Computed values

Calculations on gaseous Se(OH)(OMe) (name: hydroxo(methoxo)selenium) with binary-encounter-Bethe (BEB) theory on G0W0 levels//ωB97X-D3(BJ) (remark: not checked against measurements) yield an electron energy at the peak of the ionization cross section of 78 eV.